Calculated properties

bare cubic TaN(100), distorted, Br atom (bonded to Ta of the surface; one of 2 alike) of reacted Br2 (split into 2 × Br (on Ta)), coverage 0.65 per nm²; RPBE ΔSCF on r2SCAN+rVV10 geometries (remark: its lab check passed, but had no case like this; the thin slab distorts; the surface is metastable, as it has a lower form; the slab is probably too thin, so it may be 0.4 eV off; other products may be lower); Br 3d5/2 core-level binding energy relative to E_F (calibrated against one experimental peak): 68.77 eV
Si(100)-(2×1), with one Br on each dimer atom, surface Br atom (bonded to Al of the adsorbate; 2.7 Å above the adsorbate-free surface's top heavy atom) beside reacted AlMe3 (split into C2H6AlBr (with Br from the slab, with no bond to the surface) and CH3 (on Si)), coverage 0.85 per nm²; PBEsol ΔSCF on r2SCAN+rVV10 geometries (remark: its lab check passed, but had no case like this; other products may be lower); Br 3d5/2 core ionization energy (relative to the vacuum level of the surface with no adsorbate, calibrated using one experimental peak): 74.34 eV